According to DFT (r2SCAN), NaLaSn2(P2Se6)(P2S6) (space group P1) has a theoretical density of 3.94 g/cm^3, a decomposition energy ΔE_d (compound minus competing phases) of 24 meV atom⁻¹ and a cohesive energy of the solid of 3.59 eV/atom.
At the r²SCAN+U level, wolframite-type MgWO4 (space group P2/c) shows a theoretical density of 6.89 g/cm^3 and a decomposition energy ΔE_d (compound minus competing phases) of -100 meV atom⁻¹. As measured, it has a density of 6.89 g/cm³.